When a sheet of SiS2 is calculated with r2SCAN, the ionization energy is 6.78 eV.
When a (110) slab of magnesium cyanamide in I-42d (15.8 Å thin film) is calculated with vdW-DF2 (remark: doubtful: the cells may differ in a second way, such as a distortion that only some of them made, so their differences needn't come from the stated change), the ionization energy is 6.52 eV.
We ran PBEsol on a (010) slab of Ba$_2$O$_6$SrW in C2/m (6.0 Å thin film) and found that its ionization energy is 4.52 eV.
When the (110) surface of MgCdTe2 in Pmn21 (11.9 Å film) is calculated with optB88-vdW, the ionization energy is 5.70 eV.
We ran r²SCAN+D4 on a (11-20) slab of Cd$_5$S$_4$Se in R-3m (3.8 Å thin film) and found that its ionization energy is 5.54 eV.
We ran r2SCAN on a sheet of ScGeBiTe4 (remark: doubtful) and found that its ionization energy is 6.02 eV.
When a (010) slab of Ga$_4$InSb$_5$ in Imm2 (10.9 Å thin film) is calculated with HSE06, the ionization energy is 4.77 eV.
When a (001) slab of calcium hexafluorotitanate in Fm-3m (12.3 Å thin film) is calculated with HSE06, the ionization energy is 10.83 eV.
When a (11-20) slab of AlCaHSi in P3m1 (8.2 Å thin film) is calculated with r²SCAN+rVV10, the ionization energy is 4.35 eV.
When a (010) slab of Cd$_2$HgO$_3$ in Imm2 (16.2 Å thin film) is calculated with r2SCAN, the ionization energy is 5.75 eV.
When an atomically thin sheet of MoSSe in Pmma (1 ML) is calculated with rev-vdW-DF2, the ionization energy is 5.79 eV.
When a (100) slab of AsBa$_2$MgSb in Cmc2$_1$ (7.1 Å thin film) is calculated with SG4, the ionization energy is 3.37 eV.